With DFT-PBEsol, we obtain for In4BP3As2 (space group Imm2) a reflectivity R(λ = 589 nm) of 41.69 %, an optical constant n at 589 nm of 4.266, a k (589 nm) of 1.238, an optical constant n at 193 nm of 1.097 and a k (193 nm) of 2.431. Calculations on full-Heusler MnCo2Ge (-0.8% isotropic strain within the (001) plane) with DFT (r2SCAN) yield a reflectivity R(λ = 589 nm) of 41.23 %, an optical constant n at 589 nm of 4.074, a k (589 nm) of 1.409, an optical constant n at 193 nm of 1.844 and a k (193 nm) of 1.795. With DFT (r2SCAN), we obtain for Mo3P2 (space group P4/mbm) a reflectivity R(λ = 589 nm) of 67.34 %, an optical constant n at 589 nm of 2.627, a k (589 nm) of 4.362, an optical constant n at 193 nm of 2.383 and a k (193 nm) of 2.279. Calculations on B2 PdIn with DFT (LDA) yield a reflectivity R(λ = 589 nm) of 49.97 %, an optical constant n at 589 nm of 2.018, a k (589 nm) of 2.651, an optical constant n at 193 nm of 1.475 and a k (193 nm) of 2.165. With optB88-vdW, we obtain for CaAgSb (space group Pnma) a reflectivity R(λ = 589 nm) of 49.20 %, an optical constant n at 589 nm of 4.662, a k (589 nm) of 2.157, an optical constant n at 193 nm of 1.253 and a k (193 nm) of 1.810. With hybrid DFT (HSE06), we obtain for Cs5AuO2Te (space group P4/mmm) a reflectivity R(λ = 589 nm) of 10.64 %, an optical constant n at 589 nm of 1.968, a k (589 nm) of 0.000, an optical constant n at 193 nm of 1.464 and a k (193 nm) of 0.555. With G0W0+BSE, we obtain for K2MgCl2I2 (space group I4/mmm) a reflectivity R(λ = 589 nm) of 8.779 % and an optical constant n at 589 nm of 1.842. Calculations on Y3PdZn2 (space group P4/mmm) with DFT-PBEsol yield a reflectivity R(λ = 589 nm) of 53.90 %, an optical constant n at 589 nm of 2.196, a k (589 nm) of 2.973, an optical constant n at 193 nm of 1.208 and a k (193 nm) of 2.067. Calculations on ordered ZrS0.5Se1.25Te0.25 (space group P3m1) with rev-vdW-DF2 yield a reflectivity R(λ = 589 nm) of 46.82 %, an optical constant n at 589 nm of 2.886, a k (589 nm) of 2.570, an optical constant n at 193 nm of 1.658 and a k (193 nm) of 1.984. Calculations on HfTaGe (space group P4/nmm) with DFT-PBEsol yield a reflectivity R(λ = 589 nm) of 51.44 %, an optical constant n at 589 nm of 3.344, an optical constant n at 193 nm of 1.942 and a k (193 nm) of 2.314. With TASK, we obtain for Pb2NbSnO6 (space group P4/mmm) a reflectivity R(λ = 589 nm) of 6.368 %, an optical constant n at 589 nm of 1.638, a k (589 nm) of 0.197, an optical constant n at 193 nm of 2.126 and a k (193 nm) of 1.615. With DFT (LDA), we obtain for V5RhIn2 (space group P-4m2) a reflectivity R(λ = 589 nm) of 57.62 %, an optical constant n at 589 nm of 3.106, a k (589 nm) of 3.529, an optical constant n at 193 nm of 1.143 and a k (193 nm) of 1.966.